Calculated properties

amorphous phase of In-Ga-Zn-O with 1:2:1 cation stoichiometry, Ga atom (bonded to 5 O at 1.92 to 2.08 Å), sample 2, generated by quenching, no defect introduced by LAK on r2SCAN geometries (remark: such values missed their lab check; a learned potential made the glass) → quadrupole coupling C_Q of ⁷¹Ga 13.7 MHz
non-crystalline In-Ga oxide of metal composition In:Ga = 3:1, Ga atom (bonded to 5 O; 3.11 Å from the defect) at an O vacancy holding one H (charge +1; as H on metal; the missing O was bonded to 3 In and 1 Ga; nearest metals Ga at 1.7 Å, In at 2.2 Å, In at 2.5 Å, Ga at 3.3 Å and In at 3.4 Å) by r2SCAN (remark: such values missed their lab check; a learned potential made the glass; the sign means little, as η is near 1) → quadrupole coupling C_Q of ⁷¹Ga -12.9 MHz, field-gradient asymmetry η 0.91
underdense amorphous InGaZnO4 of density 4.75 g/cm³, Ga atom (bonded to 4 O at 1.81 to 1.88 Å), sample 2, generated by quenching, no defect introduced by LAK on r2SCAN geometries (remark: such values missed their lab check; a learned potential made the glass) → quadrupole coupling C_Q of ⁷¹Ga -17.8 MHz
non-crystalline Ga-Zn oxide of metal composition Ga:Zn = 2:1, Ga atom (with a share of the trapped electrons; neighbours O at 1.85, 1.87 and 1.98 Å; nearest metal Ga at 2.60 Å; 1.66 Å from the defect) at an O vacancy (charge 0; the missing O was bonded to 2 Ga and 1 Zn; nearest metals Ga at 1.5 Å, Ga at 1.7 Å, Zn at 2.2 Å, Ga at 3.2 Å and Ga at 3.3 Å) by r2SCAN (remark: such values missed their lab check; a learned potential made the glass) → quadrupole coupling C_Q of ⁷¹Ga 23.6 MHz, field-gradient asymmetry η 0.49
non-crystalline In-Ga oxide of metal composition In:Ga = 1:2, Ga atom (bonded to 5 O; to 4 O without the defect; 3.67 Å from the defect) at an O vacancy holding one H (charge +1; as H on metal; the missing O was bonded to 1 In and 3 Ga; nearest metals Ga at 2.1 Å, Ga at 2.1 Å, In at 2.2 Å, Ga at 2.4 Å and Ga at 3.2 Å) by HSE06 on r2SCAN geometries (remark: such values missed their lab check; a learned potential made the glass; the sign means little, as η is near 1) → quadrupole coupling C_Q of ⁷¹Ga 15.6 MHz
amorphous phase of In-Ga-Zn-O with 3:1:2 cation stoichiometry, Ga atom (bonded to 4 O; 3.08 Å from the defect) at interstitial H (charge +1; as a hydroxyl; nearest metals Zn at 2.5 Å, Ga at 2.5 Å, In at 2.6 Å, In at 2.8 Å and In at 2.9 Å) by LAK on r2SCAN geometries (remark: such values missed their lab check; a learned potential made the glass) → quadrupole coupling C_Q of ⁷¹Ga 12.0 MHz
amorphous In-Ga-Zn oxide (In:Ga:Zn = 2:2:1), Ga atom (bonded to 4 O at 1.82 to 1.89 Å), defect-free, quenched sample 5 by LAK on r2SCAN geometries (remark: such values missed their lab check; a learned potential made the glass) → quadrupole coupling C_Q of ⁷¹Ga 15.3 MHz
amorphous In-Ga oxide (In:Ga = 1:1), Ga atom (bonded to 5 O at 1.88 to 2.16 Å), defect-free, quenched sample 2 by LAK on r2SCAN geometries (remark: such values missed their lab check; a learned potential made the glass) → quadrupole coupling C_Q of ⁷¹Ga -9.8 MHz